Computed values

According to r2SCAN+U, at 0 K, by one route, BaPb3Fe2Nb2O12 (Aem2) has a spontaneous electric polarisation (P_s) of 55.5 μC cm⁻².